Calculated properties

| crystal | case | functional | remark | initial-state chemical shift of the O 1s binding energy from its mean in the defect-free film [eV] | O 1s BE shift (initial state only, same atom, defective minus pristine) [eV] |
|---|---|---|---|---|---|
| amorphous InGaZnO4 of low density (5.24 g/cm³) | O atom (bonded to 1 In, 2 Ga and 1 Zn; 3.27 Å from the defect) at interstitial H (charge -1; as H on metal; nearest metals Ga at 1.5 Å, Zn at 2.7 Å, Ga at 2.8 Å, Ga at 3.0 Å and In at 3.0 Å) | r2SCAN | not checked against measurements; a learned potential made the glass; usually not the lowest form at this charge; without the cell's charged background, about 0.2 eV higher per unit of positive charge; with the core hole its sign may differ | -0.15 | 0.05 |